Calculated properties

Crystal & Symmetry & Case & Method & Remark & Result \\
\hline
m-HfO$_2$ & - & cadmium dopant on a hafnium site, net magnetization 1 μB (q = -1), 0 μB (q = -2) & DD-r2SCAN & one charge is never the lowest (negative U); such values missed their lab check & Franck–Condon energy E$_{FC}$ in final charge state -1, from the ground-state geometry of initial charge state -2 1.06 eV; Huang–Rhys S of the final charge state -1 after a vertical transition at the geometry of charge state -2 33; effective phonon energy at charge -1, -1/-2 configuration coordinate 26 meV; Franck–Condon energy E$_{FC}$ in final charge state -2, from the ground-state geometry of initial charge state -1 1.36 eV; Huang–Rhys S of the final charge state -2 after a vertical transition at the geometry of charge state -1 40; effective phonon energy at charge -2, -1/-2 configuration coordinate 29 meV \\
4H-SiC & - & beryllium dopant on a silicon site, at the h site of Si, total magnetic moment 2 μ_B for q = 0 and 1 μ_B for q = -1 & HISS & the spin is unsure; from an extrapolated curve; such values missed their lab check & Franck–Condon energy E$_{FC}$ in final charge state 0, from the ground-state geometry of initial charge state -1 0.53 eV; Huang–Rhys S of the final charge state 0 after a vertical transition at the geometry of charge state -1 9.3 \\
c-Si & - & gold at an interstitial site, total magnetic moment 1 μB for q = 0 and 0 μB for q = -1, metastable configuration at q = -1 & DD-r2SCAN & one charge is never the lowest (negative U); such values missed their lab check & Franck–Condon energy E$_{FC}$ in final charge state 0, from the ground-state geometry of initial charge state -1 0.01 eV; Huang–Rhys S of the final charge state 0 after a vertical transition at the geometry of charge state -1 0.23; effective phonon energy at charge 0, 0/-1 configuration coordinate 34 meV; Franck–Condon energy E$_{FC}$ in final charge state -1, from the ground-state geometry of initial charge state 0 0.01 eV; Huang–Rhys S of the final charge state -1 after a vertical transition at the geometry of charge state 0 0.23; effective phonon energy at charge -1, 0/-1 configuration coordinate 33 meV \\
α-quartz SiO2 & P3221 & N on O's site, net spin 1 μB at charge 0 and 0 μB at charge -1 & r²SCAN & such values missed their lab check & Franck–Condon energy E$_{FC}$ in final charge state 0, from the ground-state geometry of initial charge state -1 1.23 eV; Huang–Rhys S of the final charge state 0 after a vertical transition at the geometry of charge state -1 20; effective phonon energy at charge 0, 0/-1 configuration coordinate 50 meV; Franck–Condon energy E$_{FC}$ in final charge state -1, from the ground-state geometry of initial charge state 0 1.30 eV; Huang–Rhys S of the final charge state -1 after a vertical transition at the geometry of charge state 0 20; effective phonon energy at charge -1, 0/-1 configuration coordinate 56 meV \\